DFT results

substitutional Nb at the Al site 2.1 Å below the Al/Ni-terminated NiAl(110) surface was studied in rev-vdW-DF2, where its Nb height above the topmost atoms of the clean surface equals -2.03 Å, its Nb off-centering distance equals 0.10 Å, its shortest d(Nb–Ni) equals 2.44 Å, its shortest d(Nb–Al) equals 2.91 Å, its q_Bader(Nb) equals 0.97 e and its maximum host-atom displacement equals 0.12 Å.